Computed values

Task: estimate the r²SCAN result for a Zn atom (bonded to 5 O; 2.93 Å from the defect) at an O vacancy holding one H (charge -1; as H on metal; the missing O was bonded to 2 In and 1 Zn; nearest metals In at 2.0 Å, In at 2.1 Å, Zn at 2.4 Å, Ga at 2.8 Å and Ga at 2.9 Å) in a-InGaZnO4 (remark: such values missed their lab check; a learned potential made the glass; metals trap two of the electrons, and in HSE06 such forms are almost never as stable as charge +1).
Answer: quadrupole coupling C_Q of ⁶⁷Zn 24.3 MHz and field-gradient asymmetry η 0.06